PBEsol run on Cu3Si (Pm-3m) finished: mass per unit volume = 7.87 g/cc, decomposition energy ΔEd (compound minus competing phases) = 22 meV atom⁻¹, N(EF) = 0.29 per eV per atom
r2SCAN run on Mg4NaO12V3 (I-42d) finished: mass per unit volume = 3.41 g/cc, decomposition energy ΔEd (compound minus competing phases) = -24 meV atom⁻¹, cohesive energy Ec = 5.60 eV/atom
r2SCAN run on Co3Ge2Mg (P6/mmm) finished: mass per unit volume = 6.95 g/cc, decomposition energy ΔEd (compound minus competing phases) = 123 meV atom⁻¹, cohesive energy Ec = 3.95 eV/atom, N(EF) = 0.38 per eV per atom
r2SCAN run on CoPtP3S (P21), no spin finished: mass per unit volume = 7.25 g/cc, cohesive energy Ec = 4.55 eV/atom
r2SCAN run on α-O5PTa finished: mass per unit volume = 5.84 g/cc, decomposition energy ΔEd (compound minus competing phases) = 20 meV atom⁻¹, cohesive energy Ec = 6.44 eV/atom
r2SCAN run on CsO3P (P-421c) finished: mass per unit volume = 3.78 g/cc, decomposition energy ΔEd (compound minus competing phases) = 17 meV atom⁻¹, cohesive energy Ec = 4.95 eV/atom
r2SCAN+rVV10 run on InSb10Te (P3m1) finished: mass per unit volume = 6.59 g/cc, decomposition energy ΔEd (compound minus competing phases) = 16 meV atom⁻¹, cohesive energy Ec = 2.82 eV/atom, N(EF) = 0.23 per eV per atom
r2SCAN run on Mg3MoN4 (P-43m) finished: mass per unit volume = 3.64 g/cc, decomposition energy ΔEd (compound minus competing phases) = 57 meV atom⁻¹, cohesive energy Ec = 4.68 eV/atom
r2SCAN run on BaMg(TeO3)2 (R-3) finished: mass per unit volume = 5.13 g/cc, decomposition energy ΔEd (compound minus competing phases) = 271 meV atom⁻¹, cohesive energy Ec = 4.27 eV/atom
r2SCAN+rVV10 run on K2P2Pd (Cmcm) finished: mass per unit volume = 3.10 g/cc, decomposition energy ΔEd (compound minus competing phases) = 214 meV atom⁻¹, cohesive energy Ec = 3.09 eV/atom, N(EF) = 0.38 per eV per atom; vs measured: density = 3.142 g/cm³ (K2PdAs2 type, X-ray)
r2SCAN+rVV10 run on AlI2InTe2 (Pc) finished: mass per unit volume = 4.82 g/cc, decomposition energy ΔEd (compound minus competing phases) = 12 meV atom⁻¹, cohesive energy Ec = 2.96 eV/atom
PBEsol run on Fe2RuTe6 (P-31m) finished: mass per unit volume = 8.50 g/cc, decomposition energy ΔEd (compound minus competing phases) = 41 meV atom⁻¹